Within BEEF-vdW, Ba2PtHgN [P4/mmm] is found to have a density of states within about 0.2 eV of the Fermi level of 0.730 states/eV per atom.

Within PET-MAD-S 1.6+D3(BJ) (machine-learned potential), CSe$_{2}$ [Pbcn] (under 2 GPa pressure) is found to have an enthalpy relative to the P42/mnm structure of -16.45 meV/atom.

Ag3Al5 [Cm] (+1% biaxial strain in the (001) plane) was studied in DFT-HSE06, where its volume equals 16.8 Å³ per atom.

Within r2SCAN+D3(BJ), C$_{2}$H$_{5}$O$_{3}$Re [P2$_{1}$/c] (remark: doubtful) is found to have a mean electron effective mass of 5.08 electron masses.

VTe [Cmcm] (+2.4% strain along [100], no Poisson relaxation) was studied in DFT-PBEsol, where its net magnetic moment equals 0.00 μB per atom.

In$_{5}$BP$_{4}$Sb$_{2}$ [Cm] was studied in DFT-PBEsol, where its formation energy equals 0.03 eV per atom.

Within DFT (LDA), CaLiAs [P$\bar{6}$m2] is found to have an elastic constant C33 of 100.4 GPa, an elastic constant C44 of 21.26 GPa, a Poisson's ratio (Hill average) of 0.230, a longitudinal speed of sound in a polycrystal of 5.269 km/s, a transverse speed of sound in a polycrystal of 3.119 km/s and an elastic Debye temperature of 377.6 K.

Within DFT-HSE06, SrMnSb$_{2}$ [P4/nmm] is found to have a theoretical band gap of 0.00 eV.